Simulation summary

r²SCANh run on MoCd7Sn8Sb8As8 [P1] finished: formation energy = -0.07 eV/atom